Calculations on a Ga atom (bonded to 4 O; 3.42 Å from the defect) at an O vacancy with one H 2.1 Å away (charge -1; as H on metal; the missing O was bonded to 1 Ga and 3 Zn; the metals nearest to the vacant site are Ga at 1.7 Å, Zn at 1.8 Å, Zn at 2.0 Å, Zn at 2.6 Å and Zn at 2.7 Å) in a-InGaZnO4 cooled at a rate of 270 × 10¹² K/s with HSE06 on r²SCAN geometries (remark: such values missed their lab check; a learned potential made the glass; it may ionize in a larger cell; metals trap two of the electrons, and in HSE06 such forms are almost never as stable as charge +1; includes a lasting rearrangement of the glass) yield a ⁷¹Ga quadrupole coupling C_Q (eQV_zz/h) of 21.0 MHz. Calculations on a Ga atom (bonded to 5 O at 1.84 to 2.24 Å) in amorphous indium gallium oxide with an atomic In:Ga ratio of 1:1 (undefected host, quenched structure no. 5) with r²SCAN (remark: such values missed their lab check; a learned potential made the glass) yield a ⁷¹Ga quadrupole coupling C_Q (eQV_zz/h) of -16.8 MHz and an EFG asymmetry parameter η of 0.47. With LAK on r²SCAN geometries, we obtain for a Ga atom (bonded to 4 O; 3.91 Å from the defect) at interstitial H (charge -1; as a hydroxyl; nearest metals Ga at 2.4 Å, Zn at 2.4 Å, Zn at 2.5 Å, Ga at 3.0 Å and Ga at 3.4 Å) in amorphous gallium zinc oxide with an atomic Ga:Zn ratio of 2:1 (remark: such values missed their lab check; a learned potential made the glass; metals trap two of the electrons; includes a lasting rearrangement of the glass) a ⁷¹Ga quadrupole coupling C_Q (eQV_zz/h) of -13.4 MHz. Calculations on a Ga atom (bonded to 4 O at 1.84 to 1.90 Å) in a-Ga2O3 (undefected host, quenched structure no. 6) with HSE06 on r²SCAN geometries (remark: such values missed their lab check; a learned potential made the glass) yield a ⁷¹Ga quadrupole coupling C_Q (eQV_zz/h) of -19.2 MHz. Calculations on a Ga atom (bonded to 5 O at 1.84 to 2.08 Å) in amorphous oxide with a metal composition of In:Ga:Zn = 1:4:1 (undefected host, quenched structure no. 8) with r²SCAN (remark: such values missed their lab check; a learned potential made the glass) yield a ⁷¹Ga quadrupole coupling C_Q (eQV_zz/h) of -17.3 MHz and an EFG asymmetry parameter η of 0.78. With r²SCAN, we obtain for a Ga atom (bonded to 4 O; 2.89 Å from the defect) at interstitial H (charge -1; as a hydroxyl; nearest metals In at 2.5 Å, Ga at 2.7 Å, In at 2.8 Å, In at 2.8 Å and Ga at 2.9 Å) in amorphous indium gallium oxide with an atomic In:Ga ratio of 2:1 (remark: such values missed their lab check; a learned potential made the glass; it may ionize in a larger cell; metals trap two of the electrons, and in HSE06 such forms are almost never as stable as charge +1; includes a lasting rearrangement of the glass) a ⁷¹Ga quadrupole coupling C_Q (eQV_zz/h) of -16.3 MHz and an EFG asymmetry parameter η of 0.52. Calculations on a Ga atom (bonded to 5 O; 3.42 Å from the defect) at an O vacancy holding two H (charge 0; as two H on metals; the missing O was bonded to 3 Ga; nearest metals Ga at 1.9 Å, Ga at 2.3 Å, Ga at 2.7 Å, Ga at 3.0 Å and Ga at 3.3 Å) in amorphous indium gallium oxide with an atomic In:Ga ratio of 1:2 with HSE06 on r²SCAN geometries (remark: such values missed their lab check; a learned potential made the glass; includes a lasting rearrangement of the glass) yield a ⁷¹Ga quadrupole coupling C_Q (eQV_zz/h) of 9.7 MHz. With HSE06 on r²SCAN geometries, we obtain for a Ga atom (bonded to 4 O; 3.77 Å from the defect) at interstitial H (charge -1; as a hydroxyl; nearest metals Ga at 2.4 Å, Ga at 2.6 Å, Zn at 2.7 Å, Ga at 3.0 Å and Ga at 3.2 Å) in amorphous gallium zinc oxide with an atomic Ga:Zn ratio of 5:1 (remark: such values missed their lab check; a learned potential made the glass; metals trap two of the electrons; includes a lasting rearrangement of the glass) a ⁷¹Ga quadrupole coupling C_Q (eQV_zz/h) of 25.6 MHz.